- reaction Ru(Me-amd)2(CO)2* → Ru(Me-amd)2(CO)* + CO* on Ru(10-15) precovered with 5.9 CH3 per nm², 1.69 nm² cell, Me-amd: N,N'-dimethylacetamidinate: harmonic transition-state theory on r²SCAN+rVV10//rev-vdW-DF2 (remark: the same calculation in rev-vdW-DF2 missed its lab check on clean surfaces' barriers; the saddle has no imaginary mode on a rigid slab; the layer rearranges into a higher form than its reference, and a lower one may exist; the search may have missed a lower arrangement of the layer; may be too fast, as any rise to the separated fragments isn't counted) log10 of the reactive sticking coefficient at 300 °C, neglecting site blocking by the layer 0.0
- reaction CoH(PF<sub>3</sub>)<sub>4</sub>* → CoH(PF<sub>3</sub>)<sub>3</sub>* + PF<sub>3</sub>* on Co/Si-terminated CoSi(100) precovered with 3.8 I per nm², 1.56 nm² surface supercell: harmonic transition-state theory on RPBE//rev-vdW-DF2 (remark: the search may have missed a lower arrangement of the layer; may be too fast, as any rise to the separated fragments isn't counted) log10 of the reactive sticking coefficient at 300 °C, neglecting site blocking by the layer -32.4
- reaction Ir(cod)(Cp)* → Ir(Cp)* + cod* on Ir(211) precovered with 7.7 O per nm², 1.82 nm² cell, cod: 1,5-cyclooctadiene: harmonic transition-state theory on RPBE//rev-vdW-DF2 (remark: any barrier to entering the layer is left out; may be too fast, as any rise to the separated fragments isn't counted) log10 of the reactive sticking coefficient at 300 °C, neglecting site blocking by the layer -20.3
- reaction Rh(acac)(cod)* → Rh(CH3C(O)CHC(CH2)O)(cod)* + H* on Rh(111) precovered with 5.1 O per nm², 1.57 nm² cell, acac: acetylacetonate, cod: 1,5-cyclooctadiene: harmonic transition-state theory on rev-vdW-DF2 (remark: this method missed its lab check on clean surfaces' barriers; any barrier to entering the layer is left out; may be too fast, as any rise to the separated fragments isn't counted) log10 of the reactive sticking coefficient at 300 °C, neglecting site blocking by the layer 0.0
- breakup of surface-bound HCOOH into adsorbed HCO and OH fragments on the (321) face of molybdenum already carrying 3.0 (CH<sub>3</sub>)<sub>3</sub>CN per square nanometer, 1.67 nm² surface supercell: harmonic transition-state theory on optB88-vdW//rev-vdW-DF2 (remark: the same calculation in rev-vdW-DF2 missed its lab check on clean surfaces' barriers; the layer has a lower arrangement that the search missed; counts from the reactant's rearranged layer; the top may be too high, as its layer is in a higher form than the reactant's; the search may have missed a lower arrangement of the layer; any barrier to entering the layer is left out) log10 of the reactive sticking coefficient at 300 °C, neglecting site blocking by the layer 0.0
- SiHCl<sub>3</sub>* → SiHCl<sub>2</sub>* + Cl* on Ni/Si-terminated NiSi(111) with 0.6 iPr-dad per nm², 1.54 nm² cell, iPr-dad: 1,4-diisopropyl-1,4-diazabutadiene: harmonic transition-state theory on r²SCAN+rVV10//rev-vdW-DF2 (remark: the same calculation in rev-vdW-DF2 missed its lab check on clean surfaces' barriers; the path may rise further; any barrier to entering the layer is left out; only an estimate, as no saddle converged) log10 of the reactive sticking coefficient at 300 °C, neglecting site blocking by the layer -1.6
- dissociation of adsorbed Si<sub>2</sub>H<sub>6</sub> into 2 SiH<sub>3</sub>* on Si-terminated tetragonal MoSi<sub>2</sub>(112) precovered with 6.5 Br atoms nm⁻², 1.24 nm² surface supercell: harmonic transition-state theory on optB88-vdW//rev-vdW-DF2 (remark: the same calculation in rev-vdW-DF2 missed its lab check on clean surfaces' barriers; the layer has a lower arrangement that the search missed; the surface itself rearranges; DFT didn't follow the whole path) log10 of the reactive sticking coefficient at 300 °C, neglecting site blocking by the layer -17.2
- Si<sub>3</sub>H<sub>8</sub>* → SiH<sub>3</sub>SiH<sub>2</sub>* + SiH<sub>3</sub>* step on Si-terminated NiSi<sub>2</sub>(111) already holding 1.7 PF<sub>3</sub>* per nm², 1.15 nm² surface supercell: harmonic transition-state theory on r²SCAN+rVV10//rev-vdW-DF2 (remark: the same calculation in rev-vdW-DF2 missed its lab check on clean surfaces' barriers; any barrier to entering the layer is left out; only an estimate, as no saddle converged) log10 of the reactive sticking coefficient at 300 °C, neglecting site blocking by the layer -7.0
- the reaction Al(CH3)2Cl* → Al(CH3)2* + Cl* on Al/Sc-terminated Al3Sc(111) precovered with 10.3 Sc per nm², 1.16 nm² cell: harmonic transition-state theory on rev-vdW-DF2 (remark: this method missed its lab check on clean surfaces' barriers; no saddle was found on the path; may be too fast, as any rise to the separated fragments isn't counted) log10 of the reaction probability per gas-surface collision at 300 °C 0.0
- reaction Cu(iPr-amd)* → Cu* + iPr-amd* on Al-terminated θ-CuAl2(001) precovered with 16.4 H per nm², 1.83 nm² cell, iPr-amd: N,N'-diisopropylacetamidinate: harmonic transition-state theory on RPBE//rev-vdW-DF2 (remark: the surface itself rearranges; the layer rearranges into a higher form than its reference, and a lower one may exist; may include a further rebuilding of the surface; the barrier may be far too high, as the top wasn't joined to the reactant; any barrier to entering the layer is left out; no saddle, as the path falls straight to the products; may be too fast, as any rise to the separated fragments isn't counted) log10 of the reactive sticking coefficient at 300 °C, neglecting site blocking by the layer -5.7
- HCl* dissociation to Cl* + H* on F-precovered (10.1 nm⁻²) Si-terminated PtSi(011) (axes b < a < c), 1.58 nm² surface supercell: harmonic transition-state theory on optB88-vdW//rev-vdW-DF2 (remark: the same calculation in rev-vdW-DF2 missed its lab check on clean surfaces' barriers; the layer has a lower arrangement that the search missed; the barrier may be far too high, as the path may not begin at the reactant's lowest pose; the surface itself rearranges; counts from the reactant's rearranged layer; the top may be too high, as its layer is in a higher form than the reactant's; may include a further rebuilding of the surface; the saddle is mainly another motion than the bond's breaking) log10 of the reactive sticking coefficient at 300 °C, neglecting site blocking by the layer -5.9
- the reaction Ni(iPr-amd)2* → Ni(CH3CH(CH3)NC(CH3)NC(CH3)CH3)(iPr-amd)* + H* on Al/Ni-terminated NiAl(110) precovered with 1.8 CH3CH(CH2)CH3 per nm², 1.64 nm² cell, iPr-amd: N,N'-diisopropylacetamidinate: harmonic transition-state theory on r²SCAN+rVV10//rev-vdW-DF2 (remark: the same calculation in rev-vdW-DF2 missed its lab check on clean surfaces' barriers; any barrier to entering the layer is left out; may be too fast, as any rise to the separated fragments isn't counted) log10 of the reactive sticking coefficient at 300 °C, neglecting site blocking by the layer -3.7
- the reaction SiH3Cl* → SiH2Cl* + H* on Si-terminated TaSi2(10-12) precovered with 9.2 Cl per nm², 1.53 nm² cell: harmonic transition-state theory on rev-vdW-DF2 (remark: this method missed its lab check on clean surfaces' barriers; the layer has a lower arrangement that the search missed; the barrier may be too high, as the path starts above the reactants' lowest state; the surface itself rearranges; counts from the reactant's rearranged layer; the top may be too high, as its layer is in a higher form than the reactant's; may include a further rebuilding of the surface; the layer is metastable) log10 of the reactive sticking coefficient at 300 °C, neglecting site blocking by the layer -15.2
- bond cleavage in Si<sub>3</sub>H<sub>8</sub>* giving SiH<sub>3</sub>SiH<sub>2</sub>SiH<sub>2</sub>* + H* on Si-terminated C54-TiSi<sub>2</sub>(111) after preadsorption of 8.8 Br atoms nm⁻², 1.36 nm² surface supercell: harmonic transition-state theory on r²SCAN+rVV10//rev-vdW-DF2 (remark: the same calculation in rev-vdW-DF2 missed its lab check on clean surfaces' barriers; the layer has a lower arrangement that the search missed; the surface itself rearranges; counts from the reactant's rearranged layer; the top may be too high, as its layer is in a higher form than the reactant's; the search may have missed a lower arrangement of the layer; may include a further rebuilding of the surface; the layer is metastable) log10 of the reactive sticking coefficient at 300 °C, neglecting site blocking by the layer -22.3
- reaction Ru(EtCp)2* → Ru(cyclo[C(CHCH3)CHCHCHCH])(EtCp)* + H* on Al-terminated RuAl(100) precovered with 1.9 CH3CH(CH2)CH3 per nm², 1.61 nm² surface supercell: harmonic transition-state theory on optB88-vdW//rev-vdW-DF2 (remark: the same calculation in rev-vdW-DF2 missed its lab check on clean surfaces' barriers; any barrier to entering the layer is left out; may be too fast, as any rise to the separated fragments isn't counted) log10 of the reactive sticking coefficient at 300 °C, neglecting site blocking by the layer -3.7
- dissociation of adsorbed SiH<sub>3</sub>Cl into adsorbed SiH<sub>3</sub> and Cl on F-covered, Si-terminated tetragonal WSi<sub>2</sub>(112) (16.9 F nm⁻²), 1.24 nm² surface supercell: harmonic transition-state theory on r²SCAN+rVV10//rev-vdW-DF2 (remark: the same calculation in rev-vdW-DF2 missed its lab check on clean surfaces' barriers; the layer has a lower arrangement that the search missed; the surface itself rearranges; the layer rearranges into a higher form than its reference, and a lower one may exist; may include a further rebuilding of the surface) log10 of the reactive sticking coefficient at 300 °C, neglecting site blocking by the layer -38.5